Relaxed structures from a DFT study of the reaction O-H* + W(NtBu)2(NMe2)2 → O-W(NtBu)2(NMe2)* + HNMe2 (first ligand exchange) on hydroxylated monoclinic HfO2(-111), with 2.3 terminal OH and 2.3 bridging OH per nm²

They can include metastable forms and reference structures, such as a clean host or a free molecule. Learned potentials proposed many of the starting structures, and made any amorphous part.

A slab (C10H35Hf36N3O78W), relaxed in r2SCAN+rVV10 with the first 45 atoms held:
163
Lattice="11.8704 0 0 -4.9449 11.0328 0 0 0 30" pbc="T T F"
H 5.751 0.775 6.004
H 0.148 4.439 6
H 6.411 8.122 6.001
O 6.536 0.742 6.556
O 0.933 4.409 6.553
O 7.196 8.091 6.554
H 7.313 2.317 6.789
H 1.708 5.995 6.787
H -3.897 9.674 6.787
O 7.827 3.063 7.194
O 2.221 6.74 7.193
O -3.384 10.418 7.194
O 10.59 0.437 7.717
O 4.985 4.115 7.717
O -0.62 7.793 7.717
O 4.18 0.523 7.891
O -1.425 4.201 7.891
O 4.84 7.878 7.891
O 1.743 1.992 8.309
Hf 9.5 2.307 8.263
O 8.008 5.67 8.308
Hf 3.895 5.984 8.263
O 2.403 9.348 8.307
Hf -1.71 9.662 8.263
Hf 6.26 0.164 8.485
O 8.253 0.694 8.528
Hf 3.756 2.563 8.468
Hf 0.655 3.841 8.484
O 2.648 4.372 8.528
Hf -1.849 6.241 8.467
Hf 6.92 7.519 8.484
O -2.957 8.05 8.527
Hf 4.416 9.918 8.467
Hf 0.508 0.409 8.787
Hf 6.774 4.087 8.787
Hf 1.168 7.764 8.787
O 5.817 2.115 9.188
O 0.213 5.793 9.187
O 6.478 9.47 9.187
O -0.555 2.245 9.378
O 5.71 5.923 9.378
O 0.105 9.6 9.378
O 8.502 3.201 9.729
O 2.897 6.879 9.728
O -2.708 10.556 9.728
O 3.699 2.759 10.432
O -1.905 6.45 10.439
O 4.36 10.118 10.431
O 6.607 0.147 10.793
O 1.009 3.828 10.787
O 7.284 7.506 10.8
O 0.206 0.295 10.939
O 6.472 3.978 10.936
O 0.863 7.661 10.95
Hf 5.494 1.975 11.29
Hf -0.12 5.665 11.312
Hf 6.152 9.329 11.288
Hf -0.268 2.278 11.532
Hf 5.999 5.959 11.54
O 4.224 0.414 11.619
O -1.386 4.087 11.599
O 4.884 7.77 11.606
Hf 0.383 9.639 11.615
O 9.624 1.678 11.671
Hf 8.512 3.489 11.747
O 4.02 5.363 11.669
Hf 2.9 7.179 11.746
O -1.588 9.031 11.7
Hf -2.682 10.853 11.75
Hf 8.358 0.12 11.974
Hf 2.758 3.803 11.969
Hf -2.82 7.447 12.011
O 1.772 1.789 12.344
O 8.037 5.465 12.357
O 2.426 9.16 12.353
O 7.226 1.948 12.508
O 1.631 5.634 12.506
O -3.969 9.309 12.516
O 4.563 3.007 12.84
O 5.208 10.353 12.835
O -1.059 6.641 12.883
O -0.273 2.562 13.556
O 5.987 6.217 13.571
O 0.348 9.889 13.65
O 8.799 3.5 13.902
O 3.212 7.2 13.9
O 2.425 3.682 14.047
O -2.386 10.886 13.955
O -3.175 7.328 14.118
O 3.097 11.03 14.07
Hf 1.465 1.689 14.481
Hf 7.736 5.348 14.489
Hf 2.102 9.048 14.487
O 6.255 8.751 14.729
Hf -3.648 9.316 14.695
Hf 7.592 1.926 14.8
Hf 4.501 3.241 14.793
O 0.006 5.053 14.816
Hf 1.997 5.602 14.783
Hf 5.137 10.565 14.794
O 5.594 1.42 14.853
Hf -1.094 6.837 14.929
O 0.226 0.1 14.963
Hf -1.264 3.445 15.03
O 6.518 3.781 15.007
Hf 4.992 7.156 15.019
O 0.926 7.434 14.989
Hf -0.634 10.902 15.267
O 9.686 1.564 15.396
O 4.068 5.264 15.407
O -1.567 8.898 15.418
O 3.232 1.747 15.505
O 9.499 5.272 15.555
O 3.928 9.015 15.561
O 0.416 2.688 16.095
O 6.677 6.39 16.109
O 1.21 10.094 16.076
H 0.951 3.438 16.472
H 7.189 7.124 16.5
H 1.735 10.809 16.513
O 1.776 4.92 16.715
O -3.789 8.8 16.699
O 7.443 1.338 16.751
H 8.294 1.295 17.195
H 2.613 4.837 17.182
N -0.927 7.192 17.383
H 0.766 8.491 17.389
N -1.324 10.594 17.427
H 3.974 2.476 17.502
W -2.13 8.883 17.531
H 5.506 1.555 17.634
H 1.107 6.787 17.766
H -0.718 5.158 17.871
C 0.401 7.608 17.908
H -2.387 5.761 17.958
H 1.873 1.535 18.066
C 4.567 1.808 18.128
C -1.346 6.011 18.155
C 3.747 0.569 18.528
C 2.349 1.046 18.919
H 4.824 2.357 19.037
H 0.324 7.823 18.982
H 6.986 7.137 19.134
H 1.725 0.21 19.223
H -1.207 6.191 19.224
N -2.698 8.669 19.178
H 6.54 8.846 19.234
H 0.571 10.713 19.397
H 2.404 1.763 19.744
C -0.448 10.963 19.705
C 6.949 8.005 19.796
H -0.94 10.056 20.047
C -3.519 8.344 20.318
H 4.555 0.633 20.54
H 8.903 6.245 20.454
H 6.281 7.779 20.631
H -4.099 10.385 20.824
C -2.937 7.142 21.07
C -3.601 9.533 21.284
H -1.903 7.334 21.363
H -2.607 9.847 21.607
H 8.347 6.956 21.973
H 7.697 9.24 22.166

A slab (C10H35Hf36N3O78W), relaxed in r2SCAN+rVV10 with the first 45 atoms held:
163
Lattice="11.8704 0 0 -4.9449 11.0328 0 0 0 30" pbc="T T F"
H 5.751 0.775 6.004
H 0.148 4.439 6
H 6.411 8.122 6.001
O 6.536 0.742 6.556
O 0.933 4.409 6.553
O 7.196 8.091 6.554
H 7.313 2.317 6.789
H 1.708 5.995 6.787
H -3.897 9.674 6.787
O 7.827 3.063 7.194
O 2.221 6.74 7.193
O -3.384 10.418 7.194
O 10.59 0.437 7.717
O 4.985 4.115 7.717
O -0.62 7.793 7.717
O 4.18 0.523 7.891
O -1.425 4.201 7.891
O 4.84 7.878 7.891
O 1.743 1.992 8.309
Hf 9.5 2.307 8.263
O 8.008 5.67 8.308
Hf 3.895 5.984 8.263
O 2.403 9.348 8.307
Hf -1.71 9.662 8.263
Hf 6.26 0.164 8.485
O 8.253 0.694 8.528
Hf 3.756 2.563 8.468
Hf 0.655 3.841 8.484
O 2.648 4.372 8.528
Hf -1.849 6.241 8.467
Hf 6.92 7.519 8.484
O -2.957 8.05 8.527
Hf 4.416 9.918 8.467
Hf 0.508 0.409 8.787
Hf 6.774 4.087 8.787
Hf 1.168 7.764 8.787
O 5.817 2.115 9.188
O 0.213 5.793 9.187
O 6.478 9.47 9.187
O -0.555 2.245 9.378
O 5.71 5.923 9.378
O 0.105 9.6 9.378
O 8.502 3.201 9.729
O 2.897 6.879 9.728
O -2.708 10.556 9.728
O 3.704 2.76 10.437
O -1.896 6.466 10.433
O 4.358 10.123 10.429
O 6.615 0.163 10.811
O 1.014 3.822 10.798
O 7.284 7.519 10.788
O 0.205 0.303 10.945
O 6.466 3.972 10.942
O 0.861 7.66 10.951
Hf 5.498 1.979 11.292
Hf -0.115 5.662 11.308
Hf 6.156 9.329 11.274
Hf 5.995 5.967 11.528
O 4.226 0.414 11.602
Hf -0.282 2.288 11.587
O -1.387 4.09 11.551
O 4.876 7.764 11.575
Hf 0.385 9.647 11.618
O 9.614 1.676 11.684
Hf 8.523 3.508 11.729
O 4.023 5.343 11.689
Hf 2.9 7.163 11.746
O -1.575 9.045 11.723
Hf -2.686 10.87 11.756
Hf 8.362 0.113 11.989
Hf 2.749 3.788 11.981
Hf -2.817 7.465 11.991
O 8.036 5.493 12.311
O 2.42 9.142 12.344
O 1.754 1.795 12.368
O 1.623 5.624 12.517
O -3.967 9.325 12.508
O 7.235 1.966 12.559
O 5.193 10.308 12.821
O 4.542 2.934 12.863
O -1.058 6.631 12.875
O 5.998 6.265 13.549
O -0.297 2.599 13.614
O 0.386 9.957 13.672
O 8.863 3.566 13.829
O 3.218 7.183 13.898
O -2.364 10.908 13.965
O 2.427 3.681 14.063
O -3.165 7.361 14.085
O 3.062 11 14.074
Hf 7.759 5.387 14.431
Hf 1.427 1.711 14.506
Hf 2.138 9.027 14.469
Hf 7.683 2.013 14.728
Hf -3.624 9.329 14.69
Hf 4.514 3.253 14.801
O 6.507 3.832 14.822
Hf 1.964 5.577 14.803
O 6.285 8.715 14.76
Hf 5.144 10.507 14.772
O 0.233 0.085 14.945
O -0.026 5.037 14.899
Hf -1.086 6.847 14.907
Hf 4.998 7.135 15.023
O 0.931 7.422 14.974
O 5.715 1.477 15.109
O 9.704 1.425 15.183
Hf -1.384 3.435 15.193
Hf -0.602 10.932 15.274
O 4.078 5.248 15.42
O -1.552 8.922 15.425
O 3.254 1.747 15.522
O -2.389 5.366 15.535
O 3.925 8.968 15.58
O 6.691 6.35 16.111
O 1.232 10.041 16.067
O 0.379 2.658 16.15
O 8.563 3.014 16.453
H 0.916 3.403 16.528
H 7.204 7.085 16.492
O 1.805 4.896 16.741
O -3.752 8.862 16.711
H 8.099 3.77 16.83
H 1.503 10.104 16.983
H 2.664 4.808 17.165
N -0.96 7.176 17.416
H 0.862 8.247 17.373
H 4.456 2.303 17.453
W -2.09 8.905 17.534
N -1.166 10.562 17.455
H 5.886 1.282 17.709
H -0.901 5.137 17.93
H -2.528 5.841 17.925
H 0.998 6.561 17.883
C 0.389 7.465 17.957
H 2.222 1.608 18.169
C 4.957 1.639 18.157
C -1.487 6.032 18.175
C 4.026 0.491 18.572
C 2.697 1.105 19.013
H 5.215 2.221 19.044
H 0.324 7.77 19.01
H 6.566 8.807 18.997
N -2.682 8.761 19.18
H -1.399 6.215 19.251
H 2.021 0.332 19.375
H 0.768 10.451 19.416
H 7.673 6.616 19.663
H 7.077 10.324 19.741
C -0.218 10.805 19.732
H 2.856 1.834 19.813
C 6.954 9.254 19.914
H -0.795 9.951 20.077
C -3.58 8.6 20.295
H 4.871 0.458 20.57
C 8.059 7.108 20.558
H 6.226 9.111 20.715
H -2.886 6.615 20.857
H 7.329 6.987 21.362
H -2.841 10.323 21.402
C -3.001 9.255 21.553
H -2.047 8.796 21.821
H -3.692 9.125 22.388

A slab (C10H35Hf36N3O78W), relaxed in r2SCAN+rVV10 with the first 45 atoms held:
163
Lattice="11.8704 0 0 -4.9449 11.0328 0 0 0 30" pbc="T T F"
H 5.751 0.775 6.004
H 0.148 4.439 6
H 6.411 8.122 6.001
O 6.536 0.742 6.556
O 0.933 4.409 6.553
O 7.196 8.091 6.554
H 7.313 2.317 6.789
H 1.708 5.995 6.787
H -3.897 9.674 6.787
O 7.827 3.063 7.194
O 2.221 6.74 7.193
O -3.384 10.418 7.194
O 10.59 0.437 7.717
O 4.985 4.115 7.717
O -0.62 7.793 7.717
O 4.18 0.523 7.891
O -1.425 4.201 7.891
O 4.84 7.878 7.891
O 1.743 1.992 8.309
Hf 9.5 2.307 8.263
O 8.008 5.67 8.308
Hf 3.895 5.984 8.263
O 2.403 9.348 8.307
Hf -1.71 9.662 8.263
Hf 6.26 0.164 8.485
O 8.253 0.694 8.528
Hf 3.756 2.563 8.468
Hf 0.655 3.841 8.484
O 2.648 4.372 8.528
Hf -1.849 6.241 8.467
Hf 6.92 7.519 8.484
O -2.957 8.05 8.527
Hf 4.416 9.918 8.467
Hf 0.508 0.409 8.787
Hf 6.774 4.087 8.787
Hf 1.168 7.764 8.787
O 5.817 2.116 9.188
O 0.213 5.793 9.187
O 6.478 9.47 9.187
O -0.556 2.245 9.378
O 5.71 5.923 9.378
O 0.104 9.6 9.378
O 8.502 3.201 9.728
O 2.897 6.879 9.728
O -2.708 10.556 9.728
O 3.698 2.759 10.432
O -1.906 6.451 10.439
O 4.361 10.118 10.431
O 6.606 0.146 10.793
O 1.008 3.828 10.787
O 7.284 7.506 10.801
O 0.206 0.294 10.939
O 6.472 3.979 10.936
O 0.863 7.661 10.95
Hf 5.494 1.974 11.29
Hf -0.122 5.666 11.313
Hf 6.153 9.329 11.288
Hf -0.268 2.278 11.53
Hf 5.999 5.96 11.539
O 4.224 0.413 11.62
O -1.386 4.086 11.598
O 4.884 7.77 11.606
Hf 0.382 9.639 11.614
O 9.624 1.677 11.67
Hf 8.512 3.489 11.747
O 4.02 5.363 11.668
Hf 2.9 7.179 11.746
O -1.588 9.031 11.699
Hf -2.682 10.851 11.751
Hf 8.357 0.119 11.974
Hf 2.758 3.803 11.968
Hf -2.819 7.447 12.013
O 1.773 1.789 12.344
O 8.037 5.465 12.358
O 2.426 9.161 12.353
O 7.225 1.946 12.506
O 1.63 5.635 12.506
O -3.97 9.308 12.519
O 4.563 3.007 12.84
O 5.208 10.352 12.836
O -1.06 6.641 12.883
O -0.274 2.562 13.554
O 5.987 6.219 13.571
O 0.348 9.889 13.65
O 8.798 3.497 13.901
O 3.212 7.2 13.901
O 2.425 3.683 14.046
O -2.386 10.884 13.956
O -3.174 7.33 14.123
O 3.096 11.029 14.071
Hf 1.464 1.689 14.479
Hf 7.736 5.347 14.488
Hf 2.102 9.048 14.488
O 6.256 8.751 14.735
Hf -3.649 9.316 14.701
Hf 7.592 1.925 14.8
Hf 4.5 3.242 14.792
O 0.006 5.053 14.816
Hf 1.996 5.602 14.783
Hf 5.136 10.564 14.795
O 5.594 1.42 14.852
Hf -1.094 6.836 14.932
O 0.225 0.101 14.961
Hf -1.264 3.443 15.028
O 6.518 3.781 15.006
Hf 4.991 7.156 15.019
O 0.926 7.434 14.992
Hf -0.633 10.905 15.265
O 9.686 1.563 15.396
O 4.067 5.264 15.407
O -1.566 8.899 15.425
O 3.232 1.748 15.499
O 9.499 5.269 15.551
O 3.928 9.014 15.562
O 0.416 2.687 16.093
O 6.676 6.386 16.109
O 1.209 10.091 16.077
H 0.951 3.439 16.47
H 7.188 7.114 16.51
H 1.733 10.804 16.516
O 1.775 4.919 16.715
O -3.79 8.818 16.714
O 7.443 1.34 16.752
H 8.294 1.299 17.195
H 2.612 4.834 17.181
N -0.938 7.182 17.372
H 0.759 8.474 17.4
N -1.321 10.608 17.423
H 3.978 2.493 17.479
W -2.123 8.894 17.529
H 5.506 1.569 17.631
H 1.09 6.769 17.777
H -0.725 5.162 17.911
H -2.404 5.741 17.889
C 0.385 7.592 17.914
H 1.859 1.54 18.016
C 4.563 1.829 18.115
C -1.382 6.011 18.143
C 3.736 0.596 18.516
C 2.331 1.076 18.884
H 4.814 2.385 19.021
H 0.296 7.805 18.988
H 1.707 0.248 19.21
H -1.312 6.21 19.217
N -2.621 8.666 19.194
H 6.888 7.505 19.373
H 0.535 10.733 19.43
H 2.379 1.816 19.688
C -0.483 11.008 19.716
H 8.111 6.289 19.766
C 7.602 7.18 20.132
H -0.996 10.119 20.073
H 7.124 9.882 20.265
C -3.264 8.302 20.429
H 4.519 0.698 20.534
H 7.053 6.917 21.039
C -4.017 9.516 20.989
H -1.695 6.952 21.109
H -3.327 10.325 21.23
C -2.23 7.834 21.46
H -1.502 8.621 21.663
H 7.326 9.228 21.901
H -2.731 7.58 22.396

A slab (C10H35Hf36N3O78W), relaxed in r2SCAN+rVV10 with the first 45 atoms held:
163
Lattice="11.8704 0 0 -4.9449 11.0328 0 0 0 30" pbc="T T F"
H 5.751 0.775 6.004
H 0.148 4.439 6
H 6.411 8.122 6.001
O 6.536 0.742 6.556
O 0.933 4.409 6.553
O 7.196 8.091 6.554
H 7.313 2.317 6.789
H 1.708 5.995 6.787
H -3.897 9.674 6.787
O 7.827 3.063 7.194
O 2.221 6.74 7.193
O -3.384 10.418 7.194
O 10.59 0.437 7.717
O 4.985 4.115 7.717
O -0.62 7.793 7.717
O 4.18 0.523 7.891
O -1.425 4.201 7.891
O 4.84 7.878 7.891
O 1.743 1.992 8.309
Hf 9.5 2.307 8.263
O 8.008 5.67 8.308
Hf 3.895 5.984 8.263
O 2.403 9.348 8.307
Hf -1.71 9.662 8.263
Hf 6.26 0.164 8.485
O 8.253 0.694 8.528
Hf 3.756 2.563 8.468
Hf 0.655 3.841 8.484
O 2.648 4.372 8.528
Hf -1.849 6.241 8.467
Hf 6.92 7.519 8.484
O -2.957 8.05 8.527
Hf 4.416 9.918 8.467
Hf 0.508 0.409 8.787
Hf 6.774 4.087 8.787
Hf 1.168 7.764 8.787
O 5.817 2.115 9.188
O 0.213 5.793 9.187
O 6.478 9.47 9.187
O -0.555 2.245 9.378
O 5.71 5.923 9.378
O 0.105 9.6 9.378
O 8.502 3.201 9.729
O 2.897 6.879 9.728
O -2.708 10.556 9.728
O 3.695 2.771 10.438
O -1.889 6.477 10.439
O 4.371 10.134 10.422
O 6.609 0.166 10.77
O 1.022 3.854 10.794
O 7.286 7.505 10.809
O 0.197 0.296 10.935
O 6.471 3.983 10.95
O 0.854 7.642 10.95
Hf 5.494 1.98 11.279
Hf -0.112 5.656 11.292
Hf 6.165 9.331 11.288
Hf -0.272 2.289 11.514
O -1.398 4.096 11.526
Hf 0.387 9.64 11.55
O 4.221 0.411 11.593
Hf 5.984 5.964 11.599
O 4.885 7.765 11.555
O 9.629 1.692 11.704
O 4.008 5.348 11.689
Hf 2.918 7.179 11.728
O -1.571 9.025 11.74
Hf 8.509 3.511 11.767
Hf -2.691 10.862 11.78
Hf 8.361 0.131 11.948
Hf 2.752 3.779 12.01
Hf -2.851 7.462 12.004
O 1.734 1.796 12.334
O 2.43 9.171 12.283
O 8.028 5.483 12.367
O 7.214 1.953 12.518
O -3.963 9.322 12.521
O 1.636 5.632 12.576
O 4.554 2.971 12.849
O 5.189 10.324 12.82
O -1.083 6.56 12.885
O -0.274 2.716 13.524
O 5.977 6.24 13.628
O 0.407 9.942 13.588
O 3.294 7.258 13.824
O 8.79 3.542 13.923
O 8.025 0.004 14.028
O -2.345 10.933 14.006
O 2.425 3.639 14.114
O -3.184 7.341 14.103
Hf 2.194 9.057 14.419
Hf 1.326 1.763 14.527
Hf 7.724 5.374 14.515
Hf 2.086 5.716 14.748
Hf 7.602 1.925 14.778
Hf 4.522 3.209 14.794
Hf -1.085 6.879 14.829
O 0.908 7.506 14.779
O 6.248 8.732 14.812
Hf -3.633 9.287 14.801
Hf 5.156 10.576 14.771
O 0.214 0.081 14.876
O 5.533 1.376 14.921
O 6.512 3.751 15.019
Hf -1.196 3.482 15.111
Hf -0.556 10.701 15.148
O 4.114 5.133 15.229
O 0.148 5.165 15.151
Hf 4.915 7.163 15.184
O 9.656 1.586 15.359
O -1.524 8.86 15.41
O -2.329 5.339 15.572
O 3.937 9.107 15.551
O 3.116 1.701 15.784
O 0.344 2.619 16.006
O 1.237 9.964 16.056
O 6.663 6.369 16.166
O 2.986 6.782 16.441
H 1.727 10.737 16.452
H 7.179 7.105 16.562
O 7.436 1.203 16.705
H 2.551 7.554 16.82
O -3.882 8.857 16.773
H 8.305 1.126 17.111
H -3.066 8.861 17.281
H 0.271 8.492 17.45
H 11.292 1.067 17.526
W 3.281 1.548 17.694
N -0.756 11.028 17.863
H 6.219 4.016 17.987
H 4.121 5.173 18.049
H -1.399 8.233 17.987
H 6.285 2.256 18.175
N 4.352 3.092 18.192
H -0.018 3.43 18.242
H 2.612 4.295 18.276
C -0.406 8.564 18.298
C 11.429 0.7 18.545
C 5.775 3.158 18.506
H 6.879 10.716 18.499
N 1.801 1.594 18.615
C 3.662 4.328 18.568
H 1.702 10.302 18.618
C -0.436 9.989 18.86
H 10.466 0.684 19.064
H -0.068 7.889 19.088
C 0.528 1.625 19.292
C 0.014 3.07 19.27
C 0.955 10.335 19.41
H 5.909 3.302 19.586
H -2.464 9.844 19.601
H -0.987 3.118 19.706
H 3.727 4.485 19.651
H 5.897 0.306 19.84
H 0.673 3.718 19.853
C -1.463 10.039 19.99
H 1.233 9.621 20.19
H -1.472 11.021 20.467
C 0.695 1.161 20.742
H -1.228 9.285 20.744
H 0.996 0.115 20.786
H -0.253 1.269 21.271
H 1.448 1.764 21.254
